Computed values

Crystal  Case  Method  Remark  E<sub>f</sub>(E<sub>F</sub>,electrode) relative to molecular N<sub>2</sub> and molecular O<sub>2</sub> [eV]
N_O substitution in the Ru(0001)/amorphous SiO<sub>2</sub>/Ru(0001) sandwich containing 1.1 extra O per nm²  in the a-SiO<sub>2</sub> dielectric, 9.7 Å from the terminating plane of the electrode at interface 1, first shell of 2 Si, density per area 10.5×10¹³ cm⁻²  r2SCAN meta-GGA  one site in one model; includes a wider rearrangement of the stack; a lone defect's would differ; not checked against measurements  4.89